Calculations on Li3PdGa3O8 (R-3m, rhombohedral) with r2SCAN yield an electron density of states mass of 1.9 m_e, an effective density of conduction states at 300 K of 6.8e+19 per cm³, a distance to the next conduction band of 0.86 eV, a hole mass of 3.0 m_e, a hole density of states mass of 3.7 m_e and an effective density of valence states at 300 K of 1.8e+20 per cm³. With r2SCAN+rVV10, we obtain for Cs2MnRhS4 (C2/c, monoclinic) an electron density of states mass of 2.2 m_e, an effective density of conduction states at 300 K of 7.9e+19 per cm³, a distance to the next conduction band of its spin of 0.04 eV, a hole mass of 7.0 m_e, a hole density of states mass of 6.6 m_e and an effective density of valence states at 300 K of 4.2e+20 per cm³. Calculations on Ra2UO4 (Pbam, orthorhombic) with r2SCAN+U yield an electron density of states mass of 0.53 m_e, an effective density of conduction states at 300 K of 9.8e+18 per cm³, a distance to the next conduction band of its spin of 0.36 eV, a hole mass of 7.4 m_e, a hole density of states mass of 9.0 m_e and an effective density of valence states at 300 K of 6.8e+20 per cm³. Calculations on PtGeTe (P213, cubic) with r2SCAN yield an electron density of states mass of 2.8 m_e, an effective density of conduction states at 300 K of 1.2e+20 per cm³, a distance to the next conduction band of 0.00 eV, a hole mass of 0.22 m_e, a hole density of states mass of 1.3 m_e and an effective density of valence states at 300 K of 3.9e+19 per cm³. With r2SCAN+rVV10, we obtain for K4Au2SbP (Amm2, orthorhombic) an electron density of states mass of 0.42 m_e, an effective density of conduction states at 300 K of 6.9e+18 per cm³, a distance to the next conduction band of 0.53 eV, a hole mass of 2.0 m_e, a hole density of states mass of 2.2 m_e and an effective density of valence states at 300 K of 8.1e+19 per cm³. With r2SCAN, we obtain for NaInOSe (Pmc21) an electron density of states mass of 0.27 m_e, an effective density of conduction states at 300 K of 3.5e+18 per cm³, a distance to the next conduction band of 2.03 eV, a hole mass of 2.1 m_e, a hole density of states mass of 4.4 m_e and an effective density of valence states at 300 K of 2.3e+20 per cm³. With r2SCAN+rVV10, we obtain for NaLiBrCl (P63mc, hexagonal) an electron density of states mass of 0.41 m_e, an effective density of conduction states at 300 K of 6.6e+18 per cm³, a distance to the next conduction band of 0.62 eV, a hole mass of 3.6 m_e, a hole density of states mass of 5.7 m_e and an effective density of valence states at 300 K of 3.4e+20 per cm³. Calculations on Sr2PtO4 (Cmce, orthorhombic) with r2SCAN yield an electron density of states mass of 2.8 m_e, an effective density of conduction states at 300 K of 1.2e+20 per cm³, a distance to the next conduction band of 1.17 eV, a hole mass of 1.9 m_e, a hole density of states mass of 3.2 m_e and an effective density of valence states at 300 K of 1.5e+20 per cm³. Calculations on NaCuMg2F8 (Cmmm, orthorhombic) with r2SCAN yield an electron density of states mass of 25 m_e, an effective density of conduction states at 300 K of 3.2e+21 per cm³, a distance to the next conduction band of its spin of 0.35 eV, a hole mass of 9.4 m_e, a hole density of states mass of 13 m_e and an effective density of valence states at 300 K of 1.1e+21 per cm³. With r2SCAN+U, we obtain for RbUCl6 (R-3m) an electron density of states mass of 11 m_e, an effective density of conduction states at 300 K of 9.5e+20 per cm³, a distance to the next conduction band of its spin of 0.00 eV, a hole mass of 44 m_e, a hole density of states mass of 15 m_e and an effective density of valence states at 300 K of 1.5e+21 per cm³. With r2SCAN+rVV10, we obtain for La2Br5 (P21/m, monoclinic) an electron density of states mass of 3.5 m_e, an effective density of conduction states at 300 K of 1.6e+20 per cm³, a distance to the next conduction band of its spin of 0.01 eV, a hole mass of 13 m_e, a hole density of states mass of 10 m_e and an effective density of valence states at 300 K of 8e+20 per cm³. Calculations on BeAm2Si2O7 (P-421m, tetragonal) with r2SCAN yield an electron density of states mass of 0.35 m_e, an effective density of conduction states at 300 K of 5.1e+18 per cm³, a distance to the next conduction band of its spin of 0.91 eV, a distance to the conduction bottom of the other spin of 0.36 eV, a hole density of states mass of 15 m_e and an effective density of valence states at 300 K of 1.5e+21 per cm³. With r2SCAN+rVV10, we obtain for Rb2NpI4Br2 (C2/m, monoclinic) an electron density of states mass of 4.7 m_e, an effective density of conduction states at 300 K of 2.5e+20 per cm³, a distance to the next conduction band of its spin of 0.00 eV, a distance to the conduction bottom of the other spin of 0.76 eV, a hole mass of 1.8 m_e and a hole density of states mass of 1.3 m_e. Calculations on GaMo4Te4Se4 (F-43m, cubic) with r2SCAN yield an electron density of states mass of 10 m_e, an effective density of conduction states at 300 K of 8.4e+20 per cm³, a distance to the next conduction band of its spin of 0.66 eV, a distance to the conduction bottom of the other spin of 0.73 eV, a hole mass of 3.5 m_e and a hole density of states mass of 2.4 m_e. Calculations on Ba2As2Te5 (P21, monoclinic) with r2SCAN+rVV10 yield an electron density of states mass of 0.79 m_e, an effective density of conduction states at 300 K of 1.8e+19 per cm³, a distance to the next conduction band of 0.00 eV, a hole mass of 1.1 m_e, a hole density of states mass of 2.0 m_e and an effective density of valence states at 300 K of 6.9e+19 per cm³. With r2SCAN+U, we obtain for Cu2CoCrO4 (P-3m1) an electron density of states mass of 4.5 m_e, an effective density of conduction states at 300 K of 2.4e+20 per cm³, a distance to the next conduction band of its spin of 0.02 eV, a hole mass of 4.7 m_e, a hole density of states mass of 10 m_e and an effective density of valence states at 300 K of 8.1e+20 per cm³. Calculations on ordered MnTe0.75Se0.25 (P-6m2, hexagonal) with r2SCAN yield an electron density of states mass of 3.7 m_e, an effective density of conduction states at 300 K of 1.8e+20 per cm³, a distance to the next conduction band of its spin of 0.03 eV, a hole mass of 0.31 m_e, a hole density of states mass of 0.69 m_e and an effective density of valence states at 300 K of 1.4e+19 per cm³. Calculations on ZrNb3O6 (R-3, rhombohedral) with r2SCAN yield an electron density of states mass of 9.1 m_e, an effective density of conduction states at 300 K of 6.9e+20 per cm³, a distance to the next conduction band of 0.72 eV, a hole mass of 2.6 m_e, a hole density of states mass of 2.9 m_e and an effective density of valence states at 300 K of 1.2e+20 per cm³. Calculations on La5Mo4O16 (P1, triclinic) with r2SCAN+U yield an electron density of states mass of 7.1 m_e, an effective density of conduction states at 300 K of 4.7e+20 per cm³, a distance to the next conduction band of its spin of 0.02 eV, a distance to the conduction bottom of the other spin of 0.20 eV, a hole mass of 3.9 m_e and a hole density of states mass of 3.7 m_e. Calculations on Ba3B6O11(OH)2 (Pc) with r2SCAN yield an electron density of states mass of 0.87 m_e, an effective density of conduction states at 300 K of 2e+19 per cm³, a distance to the next conduction band of 0.32 eV, a hole mass of 2.5 m_e, a hole density of states mass of 7.3 m_e and an effective density of valence states at 300 K of 4.9e+20 per cm³. Calculations on TlAgI2 (I4/mcm, tetragonal) with r2SCAN+rVV10 yield an electron density of states mass of 0.46 m_e, an effective density of conduction states at 300 K of 7.8e+18 per cm³, a distance to the next conduction band of 1.21 eV, a hole mass of 0.84 m_e, a hole density of states mass of 0.74 m_e and an effective density of valence states at 300 K of 1.6e+19 per cm³. Calculations on SrCaTeSe (R3m) with r2SCAN+rVV10 yield an electron density of states mass of 0.97 m_e, an effective density of conduction states at 300 K of 2.4e+19 per cm³, a distance to the next conduction band of 2.17 eV, a hole mass of 0.66 m_e, a hole density of states mass of 1.0 m_e and an effective density of valence states at 300 K of 2.7e+19 per cm³. With r2SCAN+rVV10, we obtain for ordered Ga0.5Al0.5Sb (I-42d, tetragonal) an electron density of states mass of 0.67 m_e, an effective density of conduction states at 300 K of 1.4e+19 per cm³, a distance to the next conduction band of 0.00 eV, a hole mass of 0.32 m_e, a hole density of states mass of 0.74 m_e and an effective density of valence states at 300 K of 1.6e+19 per cm³. Calculations on Y2SnAt2 (R-3m, rhombohedral) with r2SCAN+rVV10 yield an electron density of states mass of 2.1 m_e, an effective density of conduction states at 300 K of 7.8e+19 per cm³, a distance to the next conduction band of 1.86 eV, a hole mass of 0.69 m_e, a hole density of states mass of 1.5 m_e and an effective density of valence states at 300 K of 4.5e+19 per cm³.